- clean (100)-oriented TiN surface, surface Ti atom (bonded to 5 N, and to C of the adsorbate; 0.1 Å below the adsorbate-free surface's top heavy atom; one of 4 alike) beside reacted CF (split into C (on N and Ti) and F (on Ti)), coverage 0.86 per nm²: r2SCAN ΔSCF on r2SCAN+rVV10 geometries (remark: its lab check passed, but had no case like this; other products may be lower) core-level Ti 2p3/2 binding-energy shift (relative to the substrate's own line) 0.17 eV, initial-state part of the Ti 2p3/2 shift (relative to the substrate's own line) 0.23 eV, final-state (screening) part of the Ti 2p3/2 shift (relative to the substrate's own line) -0.06 eV
- clean anatase TiO₂(101) surface, surface Ti atom (bonded to 5 O, and to O of the adsorbate; 0.9 Å below the adsorbate-free surface's top heavy atom; one of 2 alike) beside intact adsorbed Mo(CO)6, coverage 0.86 per nm²: r2SCAN ΔSCF on r2SCAN+rVV10 geometries (remark: its lab check passed, but had no case like this; less sure, as electrons probably drifted into a level that the hole pulls down; less sure for a transition metal in a compound) core-level Ti 2p3/2 binding-energy shift (relative to the substrate's own line) -0.14 eV, final-state (screening) part of the Ti 2p3/2 shift (relative to the substrate's own line) 0.18 eV
- hydroxylated (0001) surface of hexagonal La₂O₃ with 10.0 OH groups per nm², Ti atom (in Cl3Ti; bonded to 3 Cl, and to 3 O of the surface) of the adsorbed product of the step O-H* + TiCl4 → O-TiCl3* + HCl, coverage 0.83 per nm²: HSE06 ΔSCF on r2SCAN+rVV10 geometries (remark: not checked against measurements; one of several forms of this termination; the surface is metastable, as it has a lower form; the product may have lower forms; a little less sure, as it converged slowly; less sure for a transition metal in a compound) core-level Ti 2p3/2 binding-energy shift (relative to Ti bonded to 4 Cl in gaseous TiCl4) -3.51 eV
- pristine C54 TiSi₂(001), surface Ti atom (bonded to 7 Si, and to O of the adsorbate; level with the adsorbate-free surface's top heavy atom; one of 2 alike) beside intact adsorbed Mo(CO)6, coverage 0.64 per nm²: PBEsol ΔSCF on r2SCAN+rVV10 geometries (remark: its lab check passed, but had no case like this; the thin slab distorts; the surface is metastable, as it has a lower form; at best metastable, as a reacted form is lower) core-level Ti 2p3/2 binding-energy shift (relative to the substrate's own line) 0.62 eV
- amorphous InGaZnO₄ with 6.9 OH groups/nm², Ti atom (in Cl2HOTi; bonded to O and 2 Cl, and to 2 O of the surface) of the adsorbed product of the step O-TiCl3* + H2O → O-TiCl2(OH)* + HCl (earlier: TiCl4 binds at O-H and loses Cl as HCl), coverage 0.86 per nm²: HSE06 ΔSCF on r2SCAN+rVV10 geometries (remark: not checked against measurements; one small patch, and a learned potential made the glass; the surface is metastable, as it has a lower form; the product may have lower forms; less sure, as electrons probably drifted into a level that the hole pulls down; less sure for a transition metal in a compound) core-level Ti 2p3/2 binding-energy shift (relative to Ti bonded to 4 Cl in gaseous TiCl4) -2.01 eV
- Mo(110) (clean surface), Ti atom (bonded to 4 F, and to Mo of the surface) of intact adsorbed TiF4, coverage 0.89 per nm²: PBEsol ΔSCF on r2SCAN+rVV10 geometries (remark: not checked against measurements; less sure for a transition metal in a compound) core-level Ti 2p3/2 binding-energy shift (relative to Ti bonded to 4 F in gaseous TiF4, after adding the adsorbate-free surface's work function) -6.82 eV